Computed values

We ran rSCAN on TiNbMo3Al3 (Pmm2) (applied [100]–[001] shear of +1.5%) and found that its density of states within about 0.2 eV of the Fermi level is 0.630 states/eV per atom.
When V6RuCo (Pm-3) (+0.5% uniaxial strain along [001]) is calculated with r2SCAN, the density of states within about 0.2 eV of the Fermi level is 0.773 states/eV per atom, the energy relative to the unstrained cell is 0.333 meV/atom and the uniaxial stress, positive in tension is 1.783 GPa.
When HfZrVSe6 (P312) is calculated with OFR2, the density of states within about 0.2 eV of the Fermi level is 0.448 states/eV per atom, the spin polarisation near the Fermi level is 79.72 % and the largest spin moment on one atom is 1.382 μB.
When SbBSe (R-3m) (+1.5% biaxial strain in the (0001) plane) is calculated with HSE06, the density of states within about 0.2 eV of the Fermi level is 0.104 states/eV per atom.
We ran MVS on Ni2Ru3 (Immm) and found that its density of states within about 0.2 eV of the Fermi level is 1.349 states/eV per atom.
We ran rev-vdW-DF2 on Ti6PtIn (Pm-3) and found that its density of states within about 0.2 eV of the Fermi level is 1.211 states/eV per atom.
When CaCuO2 (Cmmm) (+1.5% uniaxial strain along [001]) is calculated with TM, the density of states within about 0.2 eV of the Fermi level is 0.273 states/eV per atom.
When SnInO4 (I-4m2) (-3.6% (110) biaxial strain) is calculated with r2SCAN+rVV10, the density of states within about 0.2 eV of the Fermi level is 1.064 states/eV per atom.
We ran r2SCAN on RbTlRuF6 (F-43m) (remark: doubtful: the average over energy may be far from the value at the Fermi level itself, and can even change the other way) and found that its density of states within about 0.2 eV of the Fermi level is 0.893 states/eV per atom.
When Sr4Zn (I4/mmm) is calculated with PBEsol, the density of states within about 0.2 eV of the Fermi level is 0.954 states/eV per atom, the shear modulus (Hill average) is 11.29 GPa, the Young's modulus (Hill average) is 27.64 GPa, the elastic constant C11 is 38.32 GPa, the elastic constant C12 is 1.53 GPa and the elastic constant C13 is 10.71 GPa.
We ran r2SCAN-L on Ti5WCo4 (P4/mmm) (at 2.5 GPa) and found that its density of states within about 0.2 eV of the Fermi level is 1.028 states/eV per atom.
We ran PBEsol on cubic perovskite SrTaO3 (+1.5% (110) biaxial strain) and found that its density of states within about 0.2 eV of the Fermi level is 0.229 states/eV per atom, its energy relative to the unstrained cell is 5.057 meV/atom and its mean in-plane stress, positive in tension is 4.175 GPa.
We ran LDA on Ni3Cu5 (P4mm) (-1% uniaxial strain along [110]) and found that its density of states within about 0.2 eV of the Fermi level is 0.905 states/eV per atom.
When BaZnCd6 (P4/mmm) (-1% (110) biaxial strain) is calculated with PBEsol, the density of states within about 0.2 eV of the Fermi level is 0.473 states/eV per atom, the energy relative to the unstrained cell is 0.797 meV/atom and the mean in-plane stress, positive in tension is -0.602 GPa.
When SrCaPd2Al6 (Amm2) is calculated with HSE06, the density of states within about 0.2 eV of the Fermi level is 0.338 states/eV per atom.
We ran PBEsol on Hf2MnCo3 (R-3m) (-1.5% (0001) biaxial strain) and found that its density of states within about 0.2 eV of the Fermi level is 1.148 states/eV per atom, its spin polarisation near the Fermi level is 5.64 %, its largest spin moment on one atom is 1.709 μB, its orbital moment of the most magnetic element is -0.001 μB, its energy relative to the unstrained cell is 6.627 meV/atom and its mean in-plane stress, positive in tension is -5.385 GPa.
When IrGe (P63/mmc) is calculated with PBEsol, the density of states within about 0.2 eV of the Fermi level is 0.359 states/eV per atom, the mean Fermi velocity is 8.349 10⁵ m/s and the energy relative to the Pnma structure is 66.87 meV/atom.
We ran LAK on TiTaRe2Mo2 (Imm2) (at 20 GPa) and found that its density of states within about 0.2 eV of the Fermi level is 0.920 states/eV per atom.
When MgTa2Pt4Zn (R-3m) (same cell size and shape as MgHf2Pt4Zn) is calculated with r2SCAN (remark: doubtful: a control may not isolate what it is meant to, or may not be quite as described), the density of states within about 0.2 eV of the Fermi level is 0.546 states/eV per atom.
When alpha-NbPd3 (at 2 GPa) is calculated with PBEsol, the density of states within about 0.2 eV of the Fermi level is 0.462 states/eV per atom and the mean Fermi velocity is 4.606 10⁵ m/s.
We ran LDA on Pb5Bi2O2 (P4/mmm) (on the lattice of Ba5Bi2O2) (remark: doubtful) and found that its density of states within about 0.2 eV of the Fermi level is 0.170 states/eV per atom.
When Ni2AuZn (I4/mmm) (-2.25% (001) biaxial strain) is calculated with HSE06 (remark: doubtful: the average over energy may be far from the value at the Fermi level itself, and can even change the other way), the density of states within about 0.2 eV of the Fermi level is 0.431 states/eV per atom.
We ran PBEsol on FeCo (Pnma) (on the lattice of TiCo) and found that its density of states within about 0.2 eV of the Fermi level is 0.913 states/eV per atom, its spin polarisation near the Fermi level is -61.07 % and its largest spin moment on one atom is 2.825 μB. Measurements on unstrained FeCo (Pm-3m) find an ordered moment of 2.9 μB (for Fe, ordered alloy, neutron diffraction and magnetometer).
We ran MN15-L on InGaSSe2 (P3m1) and found that its density of states within about 0.2 eV of the Fermi level is 0.077 states/eV per atom.